mono-H-terminated Si(111), one H per top-layer Si, etch step (*Si)3SiH + Br2(g) → (*Si)3SiBr + HBr(g) (Br2 replacing H), 1.15 nm^2 surface supercell by r2SCAN+rVV10 => zero-point energy contribution to the adsorption energy prior to reaction 0.01 eV